| formula | symmetry | system | method | remark | result |
|---|---|---|---|---|---|
| trigonal Ni₂Al₃ | P-3m1 | O atoms randomly occupying interstitial sites, 12.0 per 100 lattice sites, begun near sites of Ni, with those atoms pushed between the sites instead | PBEsol | not fully relaxed | g(EF), electronic density of states per atom at the Fermi level 0.32 states/(eV atom) |
| amorphous Ga-Zn oxide (Ga:Zn = 1:2) | - | hydroxyl's O at interstitial H (charge -1; with two electrons trapped on metals) | r2SCAN | such values missed their lab check; a learned potential made the glass; some sites may ionize in a larger cell; some sites aren't minima in HSE06; most sites include a lasting rearrangement of the glass; most sites are probably less stable than at charge +1 | mean absolute ¹⁷O NQCC (C_Q) of 32 oxygen sites 5.71 MHz; minimum magnitude of the ¹⁷O quadrupolar coupling constant C_Q over 32 sites 2.73 MHz; 32-site maximum of the magnitude of C_Q = eQV_zz/h for O-17 7.18 MHz; 1σ scatter of absolute ¹⁷O C_Q values over 32 sites 1.24 MHz; mean ¹⁷O abs(C_Q), 3 sites bonded to 2 Ga 6.44 MHz; mean magnitude of the ¹⁷O quadrupolar coupling constant C_Q over the 5 sites coordinated by 1 Ga and 1 Zn 6.27 MHz |